Simulation summary

We ran r2SCAN+rVV10 on a shorted capacitor of polar (Pca21) Hf0.5Zr0.5O2 (001) between N-ended TiN(111) electrodes (10 cation planes thick, ordered alloy, rock-salt TiN strained to fit the film, abrupt single-domain model, polarization counted from cubic fluorite) (remark: this method missed its lab check; an electrode reconstructed; includes any change in the interface's bonding) and found that its change in the electron barrier on polarization switching (pointing away from the electrode minus toward it) is -1.65 eV and its effective screening length is -0.104 Å.
We ran r2SCAN+rVV10 on (001)-oriented polar orthorhombic Hf$_{0.5}$Zr$_{0.5}$O$_2$ (space group Pca2_1) between short-circuited (110)-oriented molybdenum electrodes (8 cation planes thick, ordered alloy, bcc Mo strained to fit the film, abrupt single-domain model, polarization counted from cubic fluorite, with 1/2 O removed for each outermost cation at its top interface, at the bottom electrode) (remark: this method missed its lab check; includes any change in the interface's bonding) and found that its change in the electron barrier on polarization switching (pointing away from the electrode minus toward it) is 0.00 eV and its effective screening length is 0.000 Å.
We ran PBEsol on r2SCAN+rVV10 geometries on (001)-oriented polar orthorhombic HfO$_2$ (space group Pca2_1) between short-circuited (110)-oriented tungsten electrodes (8 cation planes thick, bcc W strained to fit the film, abrupt single-domain model, polarization counted from cubic fluorite, with 1/2 N added for each outermost cation at its top interface, at the top electrode) (remark: the same calculation in r2SCAN+rVV10 missed its lab check; includes any change in the interface's bonding) and found that its change in the electron barrier on polarization switching (pointing away from the electrode minus toward it) is -0.05 eV.
When (001)-oriented polar orthorhombic Hf$_{0.5}$Zr$_{0.5}$O$_2$ (space group Pca2_1) between short-circuited (110)-oriented tungsten electrodes (8 cation planes thick, ordered alloy, bcc W strained to fit the film, abrupt single-domain model, polarization counted from cubic fluorite, with Nb in place of all the outermost cations and 1/2 O added for each outermost cation at its top interface, at the top electrode) is calculated with LDA on r2SCAN+rVV10 geometries (remark: the same calculation in r2SCAN+rVV10 missed its lab check; includes any change in the interface's bonding), the change in the electron barrier on polarization switching (pointing away from the electrode minus toward it) is 0.09 eV.
We ran PBEsol with a finer k-mesh on r2SCAN+rVV10 geometries on a shorted capacitor of tetragonal (P4mm) BaTiO3 (001) between Pt(001) electrodes (17 cation planes thick, ending in BaO, fcc Pt strained to fit the film, abrupt single-domain model, with Pb in place of all the outermost cations at its top interface, at the top electrode) (remark: the same calculation in r2SCAN+rVV10 missed its lab check; includes any change in the interface's bonding) and found that its change in the electron barrier on polarization switching (pointing away from the electrode minus toward it) is 0.26 eV.
When a capacitor at V = 0 (film: wurtzite Al$_{0.67}$Sc$_{0.33}$N (0001), both electrodes: TiN (111) with Ti termination) (8 cation planes thick, ordered alloy with zigzag chains of the rarer cation, rock-salt TiN strained to fit the film, abrupt single-domain model, with Mo in place of the metal of the electrode's first plane at its top interface, at the top electrode) is calculated with TASK on r2SCAN+rVV10 geometries (remark: the same calculation in r2SCAN+rVV10 missed its lab check; the electrode is strained by up to 5.6%; an electrode reconstructed; includes any change in the interface's bonding), the change in the electron barrier on polarization switching (pointing away from the electrode minus toward it) is -0.88 eV.
When a shorted MIM structure with nickel-terminated NiAl(001) plates and a (001)-oriented P4mm PbZr$_{0.5}$Ti$_{0.5}$O$_3$ insulator (17 cation planes thick, ending in PbO, ordered alloy, CsCl-type NiAl strained to fit the film, abrupt single-domain model) is calculated with PBEsol with a finer k-mesh on r2SCAN+rVV10 geometries (remark: the same calculation in r2SCAN+rVV10 missed its lab check; includes any change in the interface's bonding), the change in the electron barrier on polarization switching (pointing away from the electrode minus toward it) is 0.68 eV.
We ran LDA on r2SCAN+rVV10 geometries on a slab of Pca2_1 HfO$_2$(001) in contact on both sides with the Co face of short-circuited CoSi$_2$(001) electrodes (8-cation-plane slab, CoSi$_2$ in the fluorite structure epitaxially strained to the slab, atomically abrupt contacts, no domain walls, zero of polarization at cubic fluorite) (remark: the same calculation in r2SCAN+rVV10 missed its lab check; the electrode is strained by up to 5.6%; includes any change in the interface's bonding) and found that its change in the electron barrier on polarization switching (pointing away from the electrode minus toward it) is -1.50 eV.
When (001)-oriented polar orthorhombic HfO$_2$ (space group Pca2_1) between short-circuited (110)-oriented molybdenum electrodes (8 cation planes thick, bcc Mo strained to fit the film, abrupt single-domain model, polarization counted from cubic fluorite, with 1/2 O added and 1/2 H added for each outermost cation at its top interface, at the bottom electrode) is calculated with LDA on r2SCAN+rVV10 geometries (remark: the same calculation in r2SCAN+rVV10 missed its lab check; includes any change in the interface's bonding), the change in the electron barrier on polarization switching (pointing away from the electrode minus toward it) is -0.48 eV.
When a ferroelectric o-phase (Pca21) Hf$_{0.5}$Zr$_{0.5}$O$_2$ (001) layer between two grounded Ta-terminated TaN (111) contacts (8 cation planes thick, ordered alloy, rock-salt TaN strained to fit the film, abrupt single-domain model, polarization counted from cubic fluorite, with 1/2 O added and 1/2 H added for each outermost cation at its top interface, at the top electrode) is calculated with RPBE on r2SCAN+rVV10 geometries (remark: the same calculation in r2SCAN+rVV10 missed its lab check; an electrode reconstructed; a band edge may be pinned at the Fermi level; includes any change in the interface's bonding), the change in the electron barrier on polarization switching (pointing away from the electrode minus toward it) is -0.96 eV.
When a shorted capacitor of polar (Pca21) HfO2 (111) between Ru(0001) electrodes (6 cation planes thick, hcp Ru strained to fit the film, abrupt single-domain model, polarization counted from cubic fluorite, with 1/2 O added for each outermost cation at its top interface, at the top electrode) is calculated with PBEsol on r2SCAN+rVV10 geometries (remark: the same calculation in r2SCAN+rVV10 missed its lab check; includes any change in the interface's bonding), the change in the electron barrier on polarization switching (pointing away from the electrode minus toward it) is -0.11 eV.
We ran PBEsol on r2SCAN+rVV10 geometries on a ferroelectric o-phase (Pca21) HfO$_2$ (001) layer between two grounded Ti-terminated TiN (111) contacts (8 cation planes thick, rock-salt TiN strained to fit the film, abrupt single-domain model, polarization counted from cubic fluorite, with 1/2 O added for each outermost cation at its top interface, at the bottom electrode) (remark: the same calculation in r2SCAN+rVV10 missed its lab check; includes any change in the interface's bonding) and found that its change in the electron barrier on polarization switching (pointing away from the electrode minus toward it) is -0.26 eV.
When (001)-oriented polar orthorhombic Hf$_{0.5}$Zr$_{0.5}$O$_2$ (space group Pca2_1) between short-circuited (110)-oriented aluminum electrodes (idealized single-domain stack with sharp interfaces, ordered alloy film of 8 cation planes, its in-plane lattice imposed on cubic close-packed Al, polarization taken as the change from cubic fluorite) is calculated with PBEsol on r2SCAN+rVV10 geometries (remark: the same calculation in r2SCAN+rVV10 missed its lab check; the electrode is strained by up to 6.9%; an electrode reconstructed; includes any change in the interface's bonding), the change in the electron barrier on polarization switching (pointing away from the electrode minus toward it) is -0.40 eV.
We ran LDA on r2SCAN+rVV10 geometries on a short-circuited Au(001)/PbZr$_{0.5}$Ti$_{0.5}$O$_3$(001)/Au(001) capacitor with a tetragonal P4mm film (17 cation planes thick, ending in PbO, ordered alloy, fcc Au strained to fit the film, abrupt single-domain model) (remark: the same calculation in r2SCAN+rVV10 missed its lab check; includes any change in the interface's bonding) and found that its change in the electron barrier on polarization switching (pointing away from the electrode minus toward it) is 1.10 eV.
We ran PBEsol on r2SCAN+rVV10 geometries on (111)-oriented polar orthorhombic Hf$_{0.5}$Zr$_{0.5}$O$_2$ (space group Pca2_1) between short-circuited (0001)-oriented ruthenium electrodes (6 cation planes thick, ordered alloy, hcp Ru strained to fit the film, abrupt single-domain model, polarization counted from cubic fluorite, with Ta in place of the metal of the electrode's first plane at its top interface, at the bottom electrode) (remark: the same calculation in r2SCAN+rVV10 missed its lab check; an electrode reconstructed; includes any change in the interface's bonding) and found that its change in the electron barrier on polarization switching (pointing away from the electrode minus toward it) is -0.25 eV.
We ran PBEsol with a finer k-mesh on r2SCAN+rVV10 geometries on a short-circuited ZrN(001)/Hf$_{0.5}$Zr$_{0.5}$O$_2$(001)/ZrN(001) heterostructure with Hf$_{0.5}$Zr$_{0.5}$O$_2$ in the polar orthorhombic phase (Pca2_1) (8 cation layers, ordered alloy, rock-salt ZrN strained to match the film, abrupt interfaces, single domain, polarization referenced to cubic fluorite) (remark: the same calculation in r2SCAN+rVV10 missed its lab check; includes any change in the interface's bonding) and found that its change in the electron barrier on polarization switching (pointing away from the electrode minus toward it) is 0.02 eV.
When a capacitor at V = 0 (film: wurtzite Al$_{0.86}$B$_{0.14}$N (0001), both electrodes: TaN (111) with N termination) (8 cation planes across the film, ordered cation sublattice with zigzag chains of the minority species, film's in-plane lattice imposed on NaCl-type TaN, no domain walls) is calculated with r2SCAN+rVV10 (remark: this method missed its lab check; an electrode reconstructed; an interface reacted; includes any change in the interface's bonding), the change in the electron barrier on polarization switching (pointing away from the electrode minus toward it) is -0.72 eV and the effective screening length is -0.022 Å.
When a shorted capacitor of polar (Pca21) Hf0.5Zr0.5O2 (001) between NbN(001) electrodes (8 cation planes thick, ordered alloy, rock-salt NbN strained to fit the film, abrupt single-domain model, polarization counted from cubic fluorite) is calculated with LDA on r2SCAN+rVV10 geometries (remark: the same calculation in r2SCAN+rVV10 missed its lab check; the electrode is strained by up to 6.6%; includes any change in the interface's bonding), the change in the electron barrier on polarization switching (pointing away from the electrode minus toward it) is 1.11 eV.
When a short-circuited Ni(001)/PbZr$_{0.5}$Ti$_{0.5}$O$_3$(001)/Ni(001) capacitor with a tetragonal P4mm film (17-cation-plane film ending in (Zr,Ti)O$_2$, chemically ordered alloy, fcc Ni lattice-matched to the film, atomically abrupt single-domain model) is calculated with r2SCAN+rVV10 (remark: this method missed its lab check; carriers spilled into the film in r2SCAN+rVV10, so barriers and fields reflect a pinned band edge, not the interface; includes any change in the interface's bonding), the change in the electron barrier on polarization switching (pointing away from the electrode minus toward it) is 1.69 eV and the effective screening length is 0.109 Å.
When a capacitor at V = 0 (film: wurtzite Ga$_{0.67}$Sc$_{0.33}$N (0001), both electrodes: TiC (111) with Ti termination) (8 cation planes across the film, ordered cation sublattice with zigzag chains of the minority species, film's in-plane lattice imposed on NaCl-type TiC, no domain walls) is calculated with RPBE on r2SCAN+rVV10 geometries (remark: the same calculation in r2SCAN+rVV10 missed its lab check; the electrode is strained by up to 6.3%; an interface reacted; rough, as the potential in the film isn't linear; includes any change in the interface's bonding), the change in the electron barrier on polarization switching (pointing away from the electrode minus toward it) is 0.47 eV.
We ran PBEsol with a finer k-mesh on r2SCAN+rVV10 geometries on (111)-oriented polar orthorhombic ZrO$_2$ (space group Pca2_1) between short-circuited (0001)-oriented ruthenium electrodes (6 cation planes thick, hcp Ru strained to fit the film, abrupt single-domain model, polarization counted from cubic fluorite, with 1/2 F added for each outermost cation at its top interface, at the top electrode) (remark: the same calculation in r2SCAN+rVV10 missed its lab check; rough, as the potential in the film isn't linear; includes any change in the interface's bonding) and found that its change in the electron barrier on polarization switching (pointing away from the electrode minus toward it) is -0.22 eV.
We ran r2SCAN+rVV10 on a shorted MIM structure with iridium-terminated IrAl(001) plates and a (001)-oriented P4mm PbZr$_{0.5}$Ti$_{0.5}$O$_3$ insulator (17 cation planes thick, ending in PbO, ordered alloy, CsCl-type IrAl strained to fit the film, abrupt single-domain model) (remark: this method missed its lab check; the electrode is strained by up to 5.7%; includes any change in the interface's bonding) and found that its change in the electron barrier on polarization switching (pointing away from the electrode minus toward it) is -0.18 eV and its effective screening length is -0.009 Å.
When a shorted capacitor of polar (Pca21) Hf0.5Zr0.5O2 (001) between Au(111) electrodes (8 cation planes thick, ordered alloy, fcc Au strained to fit the film, abrupt single-domain model, polarization counted from cubic fluorite) is calculated with TASK on r2SCAN+rVV10 geometries (remark: the same calculation in r2SCAN+rVV10 missed its lab check; an electrode reconstructed; includes any change in the interface's bonding), the change in the electron barrier on polarization switching (pointing away from the electrode minus toward it) is -0.11 eV.
We ran PBEsol with a finer k-mesh on r2SCAN+rVV10 geometries on a polar o-phase (Pca21) Hf$_{0.5}$Zr$_{0.5}$O$_2$ (111) layer between two grounded Pt (111) contacts (6 cation planes thick, ordered alloy, fcc Pt strained to fit the film, abrupt single-domain model, polarization counted from cubic fluorite, with Al in place of all the outermost cations and 1/2 O removed for each outermost cation at its top interface, at the top electrode) (remark: the same calculation in r2SCAN+rVV10 missed its lab check; an electrode reconstructed; includes any change in the interface's bonding) and found that its change in the electron barrier on polarization switching (pointing away from the electrode minus toward it) is -0.47 eV.
When a shorted capacitor of wurtzite Al0.67Sc0.33N (0001) on Al(111) and under Ru(0001) (8 cation planes thick, ordered alloy with zigzag chains of the rarer cation, fcc Al and hcp Ru strained to fit the film, abrupt single-domain model, at the top electrode) is calculated with r2SCAN+rVV10 (remark: this method missed its lab check; an electrode reconstructed; includes any change in the interface's bonding), the change in the electron barrier on polarization switching (pointing away from the electrode minus toward it) is -0.51 eV and the effective screening length is -0.021 Å.
We ran RPBE on r2SCAN+rVV10 geometries on (111)-oriented polar orthorhombic HfO$_2$ (space group Pca2_1) between short-circuited (0001)-oriented cobalt electrodes (hcp cobalt constrained to the film's in-plane cell, film 6 cationic layers thick, one domain, sharp interfaces, polarization defined against the cubic fluorite parent) (remark: the same calculation in r2SCAN+rVV10 missed its lab check; an electrode reconstructed; includes any change in the interface's bonding) and found that its change in the electron barrier on polarization switching (pointing away from the electrode minus toward it) is -0.11 eV.
We ran RPBE on r2SCAN+rVV10 geometries on a shorted capacitor of wurtzite ZnO (0001) between Ag(111) electrodes (8 cation planes thick, fcc Ag strained to fit the film, abrupt single-domain model) (remark: the same calculation in r2SCAN+rVV10 missed its lab check; sensitive to the k-mesh; a band edge is near the Fermi level in r2SCAN+rVV10, so carriers may spill into the film; includes any change in the interface's bonding) and found that its change in the electron barrier on polarization switching (pointing away from the electrode minus toward it) is 0.31 eV.
We ran TASK on r2SCAN+rVV10 geometries on a shorted capacitor of polar (Pca21) Hf0.5Zr0.5O2 (001) between O-ended IrO2(100) electrodes (8 cation planes thick, ordered alloy, rutile IrO2 strained to fit the film, abrupt single-domain model, polarization counted from cubic fluorite, with 1/2 O removed and 1/2 F added for each outermost cation at its top interface, at the top electrode) (remark: the same calculation in r2SCAN+rVV10 missed its lab check; an electrode reconstructed; includes any change in the interface's bonding) and found that its change in the electron barrier on polarization switching (pointing away from the electrode minus toward it) is 1.03 eV.
When a shorted capacitor of polar (Pca21) Hf0.5Zr0.5O2 (001) between RuAl(110) electrodes (8 cation planes thick, ordered alloy, CsCl-type RuAl strained to fit the film, abrupt single-domain model, polarization counted from cubic fluorite, with 1/2 O removed and 1/2 N added for each outermost cation at its top interface, at the bottom electrode) is calculated with LDA on r2SCAN+rVV10 geometries (remark: the same calculation in r2SCAN+rVV10 missed its lab check; includes any change in the interface's bonding), the change in the electron barrier on polarization switching (pointing away from the electrode minus toward it) is -0.03 eV.
We ran PBEsol on r2SCAN+rVV10 geometries on a capacitor at V = 0 (film: wurtzite Zn$_{0.67}$Mg$_{0.33}$O (0001), both electrodes: VN (111) with N termination) (8-cation-plane alloy slab with ordered zigzag chains of the minor cation, VN in the NaCl structure epitaxially strained to the slab, atomically abrupt contacts, no domain walls) (remark: the same calculation in r2SCAN+rVV10 missed its lab check; an electrode reconstructed; a band edge may be pinned at the Fermi level; includes any change in the interface's bonding) and found that its change in the electron barrier on polarization switching (pointing away from the electrode minus toward it) is -0.40 eV.
When the W(110)/w-Al$_{0.75}$Y$_{0.25}$N(0001)/W(110) capacitor in short circuit (8 cation planes, ordered alloy with the minority cation along zigzag chains, strained bcc W electrodes (film lattice), single ferroelectric domain) is calculated with LDA on r2SCAN+rVV10 geometries (remark: the same calculation in r2SCAN+rVV10 missed its lab check; the electrode is strained by up to 5.4%; an interface reacted; includes any change in the interface's bonding), the change in the electron barrier on polarization switching (pointing away from the electrode minus toward it) is -0.77 eV.
When a shorted capacitor of polar (Pca21) ZrO2 (001) between W(110) electrodes (8 cation planes thick, bcc W strained to fit the film, abrupt single-domain model, polarization counted from cubic fluorite, with 1/2 O removed and 1/2 N added for each outermost cation at its top interface, at the bottom electrode) is calculated with RPBE on r2SCAN+rVV10 geometries (remark: the same calculation in r2SCAN+rVV10 missed its lab check; includes any change in the interface's bonding), the change in the electron barrier on polarization switching (pointing away from the electrode minus toward it) is -0.35 eV.